Calculated properties

Q: What does HSE06@PBE give for a neutral Si_{Ge} center in GeSi9 in #160 (cell size N_atoms = 40)?
A: The computed widest gap near the Fermi level is 1.124 eV and the computed gap between filled and empty levels is 1.124 eV.

Task: estimate the rev-vdW-DF2 result for Sc substituting for Nb in NbMoSe3Te in P3m1 (1 in 4) (remark: doubtful: the average over energy may be far from the value at the Fermi level itself, and can even change the other way).
Answer: density of states within about 0.4 eV of the Fermi level 0.405 states/eV per atom

Experimentally, TaC (phase not stated) has a mean surface energy of 1.29 J/m² (1373 K).
Q: What does SevenNet-l3i5 (machine-learned potential) give for TaC (110) in #216 (t_film = 5.1 Å)?
A: The surface energy is 1.88 J/m².

Q: What does DFT (PBEsol) give for SnSiO4 (100) in #82 (t_film = 13.1 Å)?
A: The computed smallest direct gap is 2.563 eV.